When H substituting for O in an orthorhombic Hf₀.₅Zr₀.₅O₂ stack between TiN(111) electrodes with 5.6 nm⁻² excess O (1.9 Å from the terminating plane of the electrode at interface 1, local bonding 2 Hf + 3 Ti, density per area 6.3×10¹³ cm⁻²) is calculated with LAK (remark: one site in one model; the oxide holds a little charge at the Fermi level; only its sign was checked against measurements), the change in the barrier to electrons at the gate electrode (positive when the effective work function goes up) is 0.12 eV.
We ran LAK on substitutional Al on the N site in the TiN(111)/m-HfO₂(001)/TiN(111) metal–insulator–metal stack (outermost electrode layer at interface 1, site coordinated by 6 Ti, 6.3×10¹³ cm⁻²) (remark: one site in one model; the defect moves or rebonds away from this site; only its sign was checked against measurements) and found that its change in the barrier to electrons at the gate electrode (positive when the effective work function goes up) is 0.04 eV.
We ran LAK on an O vacancy in a stack of monoclinic HfO₂(010) sandwiched between Mo(110) electrodes (1.6 Å from the terminating plane of the electrode at interface 1, local bonding 2 Hf + 2 Mo, density per area 9.4×10¹³ cm⁻²) (remark: one site in one model; only its sign was checked against measurements) and found that its change in the barrier to electrons at the gate electrode (positive when the effective work function goes up) is 0.04 eV.
When La on Hf's site in a stack of amorphous HfO₂ between W(110) electrodes with 6.2 more O per nm² (interface 1, 2.7 Å from the electrode's outer plane, site bound to 7 O, 8.8×10¹³ /cm²) is calculated with HSE (remark: one site in one model; includes a wider rearrangement of the stack; another form of the defect shifts it differently; only its sign was checked against measurements), the change in the barrier to electrons at the gate electrode (positive when the effective work function goes up) is 0.54 eV.
We ran LAK on interstitial O in a TiN(001)/m-ZrO₂(010)/TiN(001) stack with an excess of 5.5 O per nm² (1.8 Å from the terminating plane of the electrode at interface 2, density per area 9.2×10¹³ cm⁻²) (remark: one site in one model; the defect moves or rebonds away from this site; includes a wider rearrangement of the stack; only its sign was checked against measurements) and found that its change in the barrier to electrons at the gate electrode (positive when the effective work function goes up) is 0.06 eV.
When interstitial O in a stack of orthorhombic Hf0.5Zr0.5O2 between W(001) electrodes with 6.0 more O per nm² (interface 1, 3.0 Å on the electrode side, density per area 7.5×10¹³ cm⁻²) is calculated with HSE (remark: one site in one model; includes a wider rearrangement of the stack; only its sign was checked against measurements), the change in the barrier to electrons at the gate electrode (positive when the effective work function goes up) is -0.02 eV.
We ran HSE on F_i in the Mo(110)-electrode/amorphous SiO₂/Mo(110)-electrode stack with 1.8 nm⁻² of excess O (interface 1, 2.8 Å on the electrode side, density per area 8.9×10¹³ cm⁻²) (remark: one site in one model; includes a wider rearrangement of the stack; only its sign was checked against measurements) and found that its change in the barrier to electrons at the gate electrode (positive when the effective work function goes up) is -0.08 eV.
We ran HSE on a vacancy on an O site in a stack of amorphous Al₂O₃ with TaN(001) electrodes on both sides (2.1 Å from the terminating plane of the electrode at interface 2, local bonding 3 Al + 1 Ta, density per area 8.0×10¹³ cm⁻²) (remark: one site in one model; the defect moves or rebonds away from this site; another form of the defect shifts it differently; only its sign was checked against measurements) and found that its change in the barrier to electrons at the gate electrode (positive when the effective work function goes up) is 0.30 eV.
We ran r²SCAN on the Al_N substitution in the TiN(001)/amorphous Al₂O₃/TiN(001) sandwich (1.8 Å from the terminating plane of the electrode at interface 1, local bonding 1 Al + 5 Ti, density per area 8.6×10¹³ cm⁻²) (remark: one site in one model; the defect moves or rebonds away from this site; includes a wider rearrangement of the stack; only its sign was checked against measurements) and found that its change in the barrier to electrons at the gate electrode (positive when the effective work function goes up) is -0.33 eV.
We ran LAK on a Ru vacancy in a stack of amorphous SiO2 between Ru(0001) electrodes with 1.1 more O per nm² (depth in electrode 4.2 Å (from interface 1), coordination 12 Ru, sheet density 10.5×10¹³ cm⁻²) (remark: one site in one model; only its sign was checked against measurements) and found that its change in the barrier to electrons at the gate electrode (positive when the effective work function goes up) is 0.00 eV.
We ran LAK on an O vacancy in an W(110)/amorphous SiO₂/W(110) stack with 1.8 more O per nm² (site in the amorphous SiO₂ film with 2 Si bonds, 3.8 Å from the electrode's outermost plane at interface 2, 8.8×10¹³ cm⁻²) (remark: one site in one model; includes a wider rearrangement of the stack; only its sign was checked against measurements) and found that its change in the barrier to electrons at the gate electrode (positive when the effective work function goes up) is -0.01 eV.
When interstitial oxygen in an amorphous Ta₂O₅ stack between TiN(001) electrodes (1.9 Å from the terminating plane of the electrode at interface 2, density per area 8.6×10¹³ cm⁻²) is calculated with r²SCAN (remark: one site in one model; the oxide holds a little charge at the Fermi level; only its sign was checked against measurements), the change in the barrier to electrons at the gate electrode (positive when the effective work function goes up) is 0.05 eV.
When La on Al's site in a stack of amorphous Al₂O₃ between Mo(110) electrodes with 6.2 more O per nm² (interface 1, 2.4 Å from the electrode's outer plane, site bound to 5 O, 8.9×10¹³ /cm²) is calculated with LAK (remark: one site in one model; only its sign was checked against measurements), the change in the barrier to electrons at the gate electrode (positive when the effective work function goes up) is 0.02 eV.
We ran GGA-PBEsol on the O_N substitution in the TaN(001)/amorphous HfO₂/TaN(001) sandwich (outermost electrode layer at interface 1, site coordinated by 1 Hf + 5 Ta, 8.0×10¹³ cm⁻²) (remark: one site in one model; only its sign was checked against measurements) and found that its change in the barrier to electrons at the gate electrode (positive when the effective work function goes up) is -0.06 eV.
We ran LAK on Nb in place of Hf in a stack of (001) monoclinic HfO₂ between (001) Ti₃AlC electrodes (interface 1, 2.2 Å from the electrode's outer plane, site bound to 6 O, 7.5×10¹³ /cm²) (remark: one site in one model; only its sign was checked against measurements) and found that its change in the barrier to electrons at the gate electrode (positive when the effective work function goes up) is 0.35 eV.
When F interstitial in an electrode/dielectric/electrode stack of (010)-oriented monoclinic HfO₂ between Pt(111) (1.9 Å from the terminating plane of the electrode at interface 1, density per area 9.4×10¹³ cm⁻²) is calculated with GGA-PBEsol (remark: one site in one model; only its sign was checked against measurements), the change in the barrier to electrons at the gate electrode (positive when the effective work function goes up) is 0.07 eV.
We ran GGA-PBEsol on interstitial H atom in a symmetric Ru(0001)/amorphous Al₂O₃/Ru(0001) structure (1.1 Å from the terminating plane of the electrode at interface 1, density per area 10.5×10¹³ cm⁻²) (remark: one site in one model; only its sign was checked against measurements) and found that its change in the barrier to electrons at the gate electrode (positive when the effective work function goes up) is 0.00 eV.
When vacant O site in a stack of non-crystalline SiO₂ between TaN(001) contacts with 4.0×10¹⁴ more O atoms per cm² (2.2 Å from the terminating plane of the electrode at interface 1, local bonding 1 Si + 1 Ta, density per area 8.0×10¹³ cm⁻²) is calculated with HSE (remark: one site in one model; only its sign was checked against measurements), the change in the barrier to electrons at the gate electrode (positive when the effective work function goes up) is 0.26 eV.
When O_i in the W(110)-electrode/amorphous Al₂O₃/W(110)-electrode stack with 6.2 nm⁻² of excess O (1.3 Å from the terminating plane of the electrode at interface 2, density per area 8.8×10¹³ cm⁻²) is calculated with HSE (remark: one site in one model; only its sign was checked against measurements), the change in the barrier to electrons at the gate electrode (positive when the effective work function goes up) is 0.07 eV.
We ran GGA-PBEsol on interstitial H in a stack of amorphous HfO2 and amorphous SiO2 between TiN(001) electrodes with 1.7 more O per nm² (1.0 Å from the electrode's outer plane at interface 1 (with the amorphous HfO2), 8.6×10¹³ per cm²) (remark: one site in one model; only its sign was checked against measurements) and found that its change in the barrier to electrons at the gate electrode (positive when the effective work function goes up) is -0.06 eV.
When C on O's site in a stack of amorphous SiO2 between TiN(001) electrodes with 1.7 more O per nm² (2.7 Å from the electrode's outer plane at interface 1, at a site bonded to 2 Si + 1 Ti, 8.6×10¹³ per cm²) is calculated with GGA-PBEsol (remark: one site in one model; the defect moves or rebonds away from this site; includes another atom's leaving its site; another form of the defect shifts it differently; only its sign was checked against measurements), the change in the barrier to electrons at the gate electrode (positive when the effective work function goes up) is 0.48 eV.
When Al on Ru's site in a stack of amorphous HfO2 between Ru(0001) electrodes (outermost electrode layer at interface 1, site coordinated by 1 Hf + 9 Ru, 10.5×10¹³ cm⁻²) is calculated with HSE (remark: one site in one model; run without spin; only its sign was checked against measurements), the change in the barrier to electrons at the gate electrode (positive when the effective work function goes up) is -0.08 eV.